Formula & Space group & Theory & Lowest optical phonon frequency at Γ (imaginary shown as negative) [cm^-1] \\
\hline
tetragonal perovskite monostrontium ruthenate & I4/mcm & r²SCAN & -86.85 \\
Sr2AgHg & Amm2 & HSE & 58.72 \\